At the r²SCAN+rVV10 level, NMe3 adsorbed on α-cristobalite SiO2(101) with 4.9 single silanols per nm² (coverage 0.61 per nm², intact) shows an adsorbate charge state from Bader charge analysis (net charge, electron gain negative) of 0.12 e and an E$_{vac}$(after adsorption) − E$_{vac}$(before adsorption) of -0.51 eV.
According to HSE06 (relaxed in HSE06), an O$_2$ molecule at an interstitial site in amorphous InGaZnO with an In:Ga:Zn ratio of 3:1:1 (at a site beside a void where it rests at charge 0 as a triplet O2 molecule, with O bonded to no metal, and O bonded to no metal, Fermi level at the conduction band minimum, against O2 gas) (remark: a learned potential made the glass; not checked against measurements, and a related check on crystals missed; without dispersion; one site in one model) has an energy required to form the defect in charge state -2 of 0.47 eV.
According to harmonic transition-state theory on rev-vdW-DF2, transfer of the cyclic CH$_2$CHCHCHCHCH ligand from adsorbed Ru(cyclo[CH$_2$CHCHCHCHCH])(CO)$_3$ to the Ru(0001) surface, giving Ru(CO)$_3$* and cyclo[CH$_2$CHCHCHCHCH]* (remark: this method missed its lab check on barriers; the saddle is mainly another motion than the bond's breaking) has a decadic logarithm of the forward rate coefficient in s⁻¹ at 200 °C of 12.1, a decadic logarithm of the forward rate coefficient in s⁻¹ at 300 °C of 12.3, a decadic logarithm of the forward rate coefficient in s⁻¹ at 400 °C of 12.5 and a base-10 logarithm of the per-site reverse rate constant in s⁻¹ at 300 °C and unit coverages of 3.4.
At the RPBE level, interstitial H at the coincidence interface of Al3Sc(111) with Ti(0001) (one solute atom per 0.87 nm², matched at 1:4 surface cells, rotated by 0°, Ti strained by -1.6% and -1.6%) (remark: the same calculation in r2SCAN missed its lab check; an idealized interface, with no sites tried inside the Ti; the conductor would break within itself first) shows a Rice-Wang embrittlement energy per solute atom, signed negative for embrittlers and positive for cohesion enhancers, solute ending up on the Ti fracture surface of -0.48 eV.
According to HSE06-D3(BJ)//r²SCAN+rVV10, the reaction SiHCl3(g) → SiHCl2* + Cl* (dissociative adsorption; SiHCl2 goes to the Sn atom and Cl to the Si atom) at the two atoms of one dimer (bare Si and bare Sn) on otherwise H-passivated Si(001)-2×1 surface (2.36 nm² cell) (remark: not checked against measurements) has a ΔE$_{ads}$ before reaction (negative if bound) of -0.55 eV and a ΔE$_{rxn}$ from the separated reactants to the product of -2.07 eV.
According to r²SCAN on r²SCAN+rVV10 geometries, one Ar atom in amorphous sp²-BN (at one cell's lowest site, centred 3.15 Å from the nearest atom of the undisturbed glass, closest contact Ar to B 3.16 Å) (remark: not checked against measurements; the glass is a bond-switching model) has a solution energy (relative to the free gas, negative if bound) of -0.01 eV.
According to r²SCAN with semicore states, a Zn atom (bonded to 4 O at 1.86 to 2.11 Å) in amorphous oxide with a metal composition of In:Ga:Zn = 1:3:6 (defect-free, quenched sample 1) (remark: such values missed their lab check; a learned potential made the glass) has a ⁶⁷Zn NMR quadrupolar coupling parameter C_Q of 27.8 MHz.
At the DD-PBE0 level, Cl occupying the oxygen site in amorphous 5:1:6 In-Ga-Zn oxide (at an O site originally bonded to Ga at 1.84 Å, In at 2.06 Å, In at 2.16 Å, Fermi level at the conduction band minimum, against ½Cl2 and ½O2) (remark: a learned potential made the glass; not checked against measurements; one site in one model) shows an energy required to form the defect in charge state +1 of 2.19 eV.
According to LC-ωPBE-D3(BJ)/SMD//B3LYP-D4 with no outer waters, the reaction [Au(H$_2$O)$_4$]³⁺ + C$_5$H$_7$O$_2$⁻ ⇌ [Au(C$_5$H$_7$O$_2$)(H$_2$O)$_3$]²⁺ + H$_2$O in aqueous solution (ligand, in any protonation state: acetylacetonate) (remark: the same calculation in ωB97M-V/SMD missed its lab check; the method's mean absolute error on like measurements is 8.8 log units; a structure keeps a stray imaginary mode) has a lg K for complex formation at 25 °C of 49.0.
According to r2SCAN meta-GGA, N on O's site in amorphous In-Ga-Zn oxide (In:Ga:Zn = 5:1:3) (charge -1, as a nitride ion, with N bonded to Zn at 1.88 Å, In at 2.09 Å, In at 2.14 Å, In at 2.25 Å) (remark: a learned potential made the glass) has a highest local vibrational mode frequency of the defect (harmonic, frozen host) of 693 1/cm and a Bader effective charge of that N of -1.48 e.
According to rev-vdW-DF2, the transition state for diffusion of P into the Al-terminated γ-TiAl(110) surface (indices of the four-atom cell, 1.5 P atoms/nm², between its most stable site on the surface and that up to 2.15 Å deep) (remark: the saddle leads to a state with a displaced host atom) has a lower transverse-mode frequency of phosphorus in the rigid-lattice approximation of 245 1/cm and an upper transverse-mode frequency of phosphorus in the rigid-lattice approximation of 349 1/cm.
At the transition-state theory with Eckart tunneling on ωB97M-V//ωB97X-D3(BJ) level, the gas-phase abstraction Ir(acac)(CO)2 + OH → Ir(CH3C(O)CHC(CH2)O)(CO)2 + H2O (acac: acetylacetonate) (remark: not checked against measurements) shows a log10 of the per-collision reaction probability at 100 °C in the high-pressure limit of -3.9, a log10 of the per-collision reaction probability at 200 °C in the high-pressure limit of -3.8, a log10 of the per-collision reaction probability at 300 °C in the high-pressure limit of -3.8 and a log10 of the per-collision reaction probability at 400 °C in the high-pressure limit of -3.7.
According to rev-vdW-DF2, AlH$_2$(CH$_2$CHCH$_2$)* → AlH$_2$* + CH$_2$CHCH$_2$* on Al/Ir-terminated IrAl(110) (remark: this method missed its lab check; a bond is so stretched that an adsorbate may be little more than its pieces; the barrier may be far too high, as the path may not begin at the reactant's lowest pose; an earlier saddle may be higher) has a transition-state energy relative to the adsorbed reactant of 1.33 eV.
According to HSE06 on r²SCAN geometries, an O atom (bonded to 3 In and 1 Zn; 2.88 Å from the defect) at interstitial H (charge +1; as a hydroxyl; nearest metals In at 2.4 Å, Zn at 2.5 Å, In at 2.6 Å, Zn at 2.9 Å and In at 3.2 Å) in a-In-Zn-O (cation ratio In:Zn = 5:1) (remark: such values missed their lab check; a learned potential made the glass) has a ¹⁷O C_Q of 1.52 MHz.
At the CCSD(T)//ωB97X-D3(BJ) level, the EI fragmentation AlCl2(AsH3) + e⁻ → [AsH3]⁺ + AlCl2 + 2e⁻ (gas phase) (remark: not checked against measurements) shows a thermodynamic threshold (T = 0 K) of 10.08 eV.
At the ωB97M-V//ωB97X-D3(BJ) level, the gas-phase dissociation NiOBr⁻ → NiBr⁻ + O (remark: not checked against measurements; a ground state's spin is unsure) shows a dissociation energy at 0 K of 5.14 eV.
According to HISS, the B–vacancy complex (BSi–VSi) in diamond cubic Si in Fd-3m, no. 227 (net spin 1 μB at charge 0 and 2 μB at charge -1) (remark: the spin is unsure; such values missed their lab check) has a photoluminescence linewidth at 0 K for recombination of a conduction-band electron with the defect in charge state 0 of 0.15 eV.
According to binary-encounter-Bethe (BEB) theory on Hartree-Fock orbitals with an ωB97M-V threshold, gaseous Ni(C2Me2)(CO)2 (name: (2-butyne)dicarbonylnickel) (remark: not checked against measurements; its ionization threshold is unsure; Hartree-Fock's electronic state may differ from DFT's) has a total electron-impact ionization cross section at 8 eV of 0.0312 Å², a total electron-impact ionization cross section at 10 eV of 0.321 Å², a total electron-impact ionization cross section at 12 eV of 0.922 Å², a total electron-impact ionization cross section at 15 eV of 1.93 Å², a total electron-impact ionization cross section at 20 eV of 4.78 Å² and a total electron-impact ionization cross section at 30 eV of 10.1 Å².
At the r2SCAN meta-GGA level, interstitial hydrogen in amorphous indium tin zinc oxide (In:Sn:Zn = 3:1:2) (charge -1, with H bonded to Zn at 1.66 Å, Zn at 1.75 Å, and 2.71 Å from the nearest O) (remark: a learned potential made the glass; this method's wavenumbers just missed their lab check) shows a highest harmonic wavenumber of H of 1394 1/cm and a Q$_B$(H) of -0.42 e.
According to PBEsol on r²SCAN+rVV10 geometries, ferroelectric orthorhombic (Pca2_1) Hf$_{0.5}$Zr$_{0.5}$O$_2$(001) sandwiched between short-circuited Si-terminated CoSi$_2$(001) electrodes (16 cation planes thick, ordered alloy, fluorite-type CoSi2 strained to fit the film, abrupt single-domain model, polarization counted from cubic fluorite) (remark: the same calculation in r2SCAN+rVV10 missed its lab check; the electrode is strained by up to 5.1%; includes any change in the interface's bonding) has an electron barrier with polarization pointing away from the electrode minus that with it pointing toward the electrode of 0.01 eV.
According to r²SCAN+rVV10, the reaction CH3O3S* + H2 → MeSO3H + H* at a full inhibitor layer of methanesulfonic acid (bound by MeSO3H + OH* → CH3SO3* + H2O; 3.6 per nm²) on amorphous Al$_2$O$_3$ with 7.2 OH per 100 Å² of surface (1.11 nm² cell) (remark: one patch of a glass that a learned potential made; the reference surface relaxed to a lower form; the slab has a lower form) has a newly formed H-Al bond length in the product of 1.60 Å.
At the ωB97M-V/C-PCM//B3LYP-D4 level, the cleavage of the Si–O bond in the Hf silicate model cluster Si(OH)$_3$-OHf(OH)$_3$ by aqueous H$_3$PO$_4$ (3 further explicit waters, etchant at 1 mol/L, associative path) (remark: this method missed its lab check; the metal has fewer neighbors than in many solids, so may react far more easily than its film; the metal may hold too few waters; forms with a further bridge, which can be much lower, were left out) shows a Gibbs free energy barrier at 25 °C (largest rise from the reactants or any preceding minimum) of 57.3 kJ/mol and a log10(k$_{Eyring}$/s⁻¹) per bond at 25 °C with 1 mol/L etchant of 2.8.
According to harmonic transition-state theory on optB88-vdW//rev-vdW-DF2, the reaction dmap* → CH3N(CH3)CH2C(CH3)O* + H* on Al-terminated θ-CuAl2(001) (dmap: 1-dimethylamino-2-propoxide) (remark: the same calculation in rev-vdW-DF2 missed its lab check on barriers; the saddle has no imaginary mode on a rigid slab) has a decadic logarithm of the forward rate coefficient in s⁻¹ at 200 °C of -4.0, a decadic logarithm of the forward rate coefficient in s⁻¹ at 300 °C of -1.0, a decadic logarithm of the forward rate coefficient in s⁻¹ at 400 °C of 1.1 and a base-10 logarithm of the per-site reverse rate constant in s⁻¹ at 300 °C and unit coverages of 0.1.
At the scalar-relativistic ωB97M-V level, a pair of neutral As and Y atoms in vacuum (lowest electronic state found, relative to the separate atoms) (remark: not checked against measurements) shows an interatomic potential energy U(r) at r = 1.3 Å of 46.98 eV, an interatomic potential energy U(r) at r = 1.4 Å of 30.92 eV, an interatomic potential energy U(r) at r = 1.5 Å of 20.43 eV, an interatomic potential energy U(r) at r = 1.6 Å of 12.93 eV, an interatomic potential energy U(r) at r = 1.8 Å of 4.275 eV and an interatomic potential energy U(r) at r = 2 Å of -0.093 eV.